{"formula": "vacancy-ordered double perovskite cesium hafnium iodide", "case": "electrons", "xc": "HSE06 with spin–orbit coupling", "Seebeck coefficient at 600 K (doping 1e+18 per cm³) [μV/K]": -728, "Seebeck coefficient at 600 K (doping 1e+19 per cm³) [μV/K]": -529, "Seebeck coefficient at 600 K (doping 1e+20 per cm³) [μV/K]": -331, "Seebeck coefficient at 600 K (doping 1e+21 per cm³) [μV/K]": -132}
{"formula": "FeB-type hafnium monosilicide", "sg": "Pnma, orthorhombic", "case": "holes", "xc": "r2SCAN with spin–orbit coupling", "remark": "The undoped crystal's own electrons and holes change the coefficient by 10 μV/K or more up to 10²¹ per cm³ at 300 K, up to 10²¹ at 600 K and up to 10²¹ at 900 K, and the second set's often at heavier doping and lower temperature too. Those values, of which some even have their sign reversed, hang on the overlap, and on giving electrons and holes the same relaxation time. HSE06 gives these bands no gap", "Seebeck coefficient at 600 K (doping 1e+18 per cm³) [μV/K]": -27, "Seebeck coefficient at 600 K (doping 1e+19 per cm³) [μV/K]": -27, "Seebeck coefficient at 600 K (doping 1e+20 per cm³) [μV/K]": -25, "Seebeck coefficient at 600 K (doping 1e+21 per cm³) [μV/K]": 2}
{"formula": "tetragonal Be3O4Zn", "sg": "I-42m, tetragonal", "case": "electrons", "xc": "r2SCAN with spin–orbit coupling", "Seebeck coefficient at 600 K (doping 1e+18 per cm³) [μV/K]": -481, "Seebeck coefficient at 600 K (doping 1e+19 per cm³) [μV/K]": -286, "Seebeck coefficient at 600 K (doping 1e+20 per cm³) [μV/K]": -115}
{"formula": "tetragonal AsBaFZn", "sg": "P4/nmm, tetragonal", "case": "electrons", "xc": "HSE06 with spin–orbit coupling", "Seebeck coefficient at 600 K (doping 1e+18 per cm³) [μV/K]": -459, "Seebeck coefficient at 600 K (doping 1e+19 per cm³) [μV/K]": -265, "Seebeck coefficient at 600 K (doping 1e+20 per cm³) [μV/K]": -91}
{"formula": "orthorhombic GaAsO4 (gallium arsenate)", "sg": "C2221, orthorhombic", "case": "electrons", "xc": "r2SCAN with spin–orbit coupling", "Seebeck coefficient at 600 K (doping 1e+18 per cm³) [μV/K]": -485, "Seebeck coefficient at 600 K (doping 1e+19 per cm³) [μV/K]": -290, "Seebeck coefficient at 600 K (doping 1e+20 per cm³) [μV/K]": -118}
{"formula": "tetragonal AlH4Th2", "sg": "I4/mcm, tetragonal", "case": "holes", "xc": "r2SCAN with spin–orbit coupling", "remark": "The undoped crystal's own electrons and holes change the coefficient by 10 μV/K or more up to 10²¹ per cm³ at 300 K, up to 10²¹ at 600 K and up to 10²¹ at 900 K, and the second set's often at heavier doping and lower temperature too. Those values hang on the overlap, and on giving electrons and holes the same relaxation time. r2SCAN can close a real gap. HSE06 gives these bands no gap", "Seebeck coefficient at 600 K (doping 1e+18 per cm³) [μV/K]": 6, "Seebeck coefficient at 600 K (doping 1e+19 per cm³) [μV/K]": 6, "Seebeck coefficient at 600 K (doping 1e+20 per cm³) [μV/K]": 6, "Seebeck coefficient at 600 K (doping 1e+21 per cm³) [μV/K]": 4}
{"formula": "orthorhombic N3WY", "sg": "Ama2, orthorhombic", "case": "electrons", "xc": "HSE06 with spin–orbit coupling", "Seebeck coefficient at 600 K (doping 1e+18 per cm³) [μV/K]": -612, "Seebeck coefficient at 600 K (doping 1e+19 per cm³) [μV/K]": -413, "Seebeck coefficient at 600 K (doping 1e+20 per cm³) [μV/K]": -218, "Seebeck coefficient at 600 K (doping 1e+21 per cm³) [μV/K]": -50}
{"formula": "orthorhombic Li2O6SnTe", "sg": "Pnn2, orthorhombic", "case": "holes", "xc": "HSE06 with spin–orbit coupling", "Seebeck coefficient at 600 K (doping 1e+18 per cm³) [μV/K]": 741, "Seebeck coefficient at 600 K (doping 1e+19 per cm³) [μV/K]": 543, "Seebeck coefficient at 600 K (doping 1e+20 per cm³) [μV/K]": 346, "Seebeck coefficient at 600 K (doping 1e+21 per cm³) [μV/K]": 160}
{"formula": "orthorhombic Hf2O(PO4)2 (hafnium oxide phosphate)", "sg": "Cmce, orthorhombic", "case": "holes", "xc": "HSE06 with spin–orbit coupling", "Seebeck coefficient at 600 K (doping 1e+18 per cm³) [μV/K]": 746, "Seebeck coefficient at 600 K (doping 1e+19 per cm³) [μV/K]": 548, "Seebeck coefficient at 600 K (doping 1e+20 per cm³) [μV/K]": 350, "Seebeck coefficient at 600 K (doping 1e+21 per cm³) [μV/K]": 161}
{"formula": "rhombohedral S3SbTl3", "sg": "R3m, rhombohedral", "case": "electrons", "xc": "r2SCAN with spin–orbit coupling", "Seebeck coefficient at 600 K (doping 1e+18 per cm³) [μV/K]": -580, "Seebeck coefficient at 600 K (doping 1e+19 per cm³) [μV/K]": -383, "Seebeck coefficient at 600 K (doping 1e+20 per cm³) [μV/K]": -200, "Seebeck coefficient at 600 K (doping 1e+21 per cm³) [μV/K]": -70}
{"formula": "HgCd3Se4", "sg": "P-43m", "case": "electrons", "xc": "r2SCAN with spin–orbit coupling", "remark": "The undoped crystal's own electrons and holes change the coefficient by 10 μV/K or more up to 10¹⁸ per cm³ at 900 K, and the second set's often at heavier doping and lower temperature too. Those values hang on the gap, and on giving electrons and holes the same relaxation time. r2SCAN usually makes a gap too narrow. HSE06 gives these bands a gap of 0.94 eV", "Seebeck coefficient at 600 K (doping 1e+18 per cm³) [μV/K]": -245, "Seebeck coefficient at 600 K (doping 1e+19 per cm³) [μV/K]": -99}
{"formula": "monoclinic Al2CaO6Si", "sg": "Cc, monoclinic", "case": "holes", "xc": "HSE06 with spin–orbit coupling", "remark": "The holes are so heavy that they may hop rather than move in bands, which the calculation assumes", "Seebeck coefficient at 600 K (doping 1e+18 per cm³) [μV/K]": 849, "Seebeck coefficient at 600 K (doping 1e+19 per cm³) [μV/K]": 651, "Seebeck coefficient at 600 K (doping 1e+20 per cm³) [μV/K]": 452, "Seebeck coefficient at 600 K (doping 1e+21 per cm³) [μV/K]": 254}
{"formula": "tetragonal GeLi", "sg": "I41/a, tetragonal", "case": "holes", "xc": "r2SCAN with spin–orbit coupling", "remark": "The undoped crystal's own electrons and holes change the coefficient by 10 μV/K or more up to 10²⁰ per cm³ at 300 K, up to 10²⁰ at 600 K and up to 10²⁰ at 900 K, and the second set's often at heavier doping and lower temperature too. Those values, of which some even have their sign reversed, hang on the overlap, and on giving electrons and holes the same relaxation time. r2SCAN can close a real gap. HSE06 gives these bands no gap", "Seebeck coefficient at 600 K (doping 1e+18 per cm³) [μV/K]": -3, "Seebeck coefficient at 600 K (doping 1e+19 per cm³) [μV/K]": -1, "Seebeck coefficient at 600 K (doping 1e+20 per cm³) [μV/K]": 14, "Seebeck coefficient at 600 K (doping 1e+21 per cm³) [μV/K]": 49}
{"formula": "Cu2CdGeSe4", "sg": "Pc", "case": "holes", "xc": "r2SCAN with spin–orbit coupling", "remark": "The undoped crystal's own electrons and holes change the coefficient by 10 μV/K or more up to 10¹⁸ per cm³ at 300 K, up to 10¹⁹ at 600 K and up to 10²⁰ at 900 K, and the second set's often at heavier doping and lower temperature too. Those values, of which some even have their sign reversed, hang on the gap, and on giving electrons and holes the same relaxation time. r2SCAN usually makes a gap too narrow. HSE06 gives these bands a gap of 0.85 eV", "Seebeck coefficient at 600 K (doping 1e+18 per cm³) [μV/K]": -127, "Seebeck coefficient at 600 K (doping 1e+19 per cm³) [μV/K]": 203, "Seebeck coefficient at 600 K (doping 1e+20 per cm³) [μV/K]": 237, "Seebeck coefficient at 600 K (doping 1e+21 per cm³) [μV/K]": 100}
{"formula": "orthorhombic BeO3Zn2", "sg": "Imm2, orthorhombic", "case": "holes", "xc": "HSE06 with spin–orbit coupling", "Seebeck coefficient at 600 K (doping 1e+18 per cm³) [μV/K]": 687, "Seebeck coefficient at 600 K (doping 1e+19 per cm³) [μV/K]": 489, "Seebeck coefficient at 600 K (doping 1e+20 per cm³) [μV/K]": 295, "Seebeck coefficient at 600 K (doping 1e+21 per cm³) [μV/K]": 130}
{"formula": "monoclinic Br7STa3", "sg": "Cm, monoclinic", "case": "electrons", "xc": "HSE06 with spin–orbit coupling", "Seebeck coefficient at 600 K (doping 1e+18 per cm³) [μV/K]": -739, "Seebeck coefficient at 600 K (doping 1e+19 per cm³) [μV/K]": -540, "Seebeck coefficient at 600 K (doping 1e+20 per cm³) [μV/K]": -343, "Seebeck coefficient at 600 K (doping 1e+21 per cm³) [μV/K]": -146}